DFT results

palladium gold antimonide PdAuSb4 [P2_1/c] / r²SCAN / stiffness coefficient c11 161 GPa / stiffness coefficient c12 50.9 GPa / stiffness coefficient c13 51.2 GPa / stiffness coefficient c22 160 GPa / stiffness coefficient c23 51.4 GPa / stiffness coefficient c33 160 GPa
ordered Mg1.5Zn3.5Au [R-3m] / r²SCAN / Fermi-level DOS including spin-orbit effects 0.20 per eV per atom
C12H12MnN10O2S2 [P2_1/c] / r²SCAN+rVV10 / volume per atom 11.1 Å³/atom
intermetallic Zn3Ga [P2_1/m] / r²SCAN / formation energy from the elements 0.05 eV/atom
yttrium bismuth magnesium oxide YBiMg2O6 [R3] / r²SCAN / formation energy from the elements -2.49 eV/atom
niobium oxynitride [Fdd2] / r²SCAN / magnitude of the O quadrupole coupling constant 2.07 MHz / highest NQR transition frequency for O 0.578 MHz / zz component of the N electric-field-gradient tensor in its principal axis system 1.43 ×10²¹ V/m² / nitrogen electric field gradient (EFG) asymmetry parameter 0.68 / magnitude of the N quadrupole coupling constant 0.707 MHz / highest NQR transition frequency for N 0.650 MHz
Ni(UO2)2(PO4)2·12H2O [P-1] / r²SCAN+U+rVV10 / 3d-projected electron count per Ni site in the occupied bands 8.2 / mean energy of the filled nickel 3d states measured from the valence band edge -1.58 eV / 6d-projected electron count per U site in the occupied bands 1.7 / mean energy of the filled uranium 6d states measured from the valence band edge -3.59 eV / 5f-projected electron count per U site in the occupied bands 2.6 / mean energy of the filled uranium 5f states measured from the valence band edge -1.88 eV
intermetallic Fe2CoZn [P4/mmm] / r²SCAN / zz component of the Zn electric-field-gradient tensor in its principal axis system -0.04 ×10²¹ V/m² / zinc electric field gradient (EFG) asymmetry parameter 0.00 / magnitude of the Zn quadrupole coupling constant 0.118 MHz / highest NQR transition frequency for Zn 0.035 MHz